DFT results

Task: estimate the DFT (r2SCAN) result for AgI (Cmcm).
Answer: net magnetization 0.0 μ_B/atom

Q: What does r²SCAN+rVV10 give for CsSnCl3 (Cmc21)?
A: The net magnetization is 0.0 μ_B/atom.

Q: What does DFT (r2SCAN) give for MgPt2Be (P4/mmm)?
A: The net magnetization is 0.0 μ_B/atom.

Q: What does r²SCAN+rVV10 give for monoclinic Hg₂GeSe₄ (Pc, monoclinic)?
A: The net magnetization is 0.0 μ_B/atom.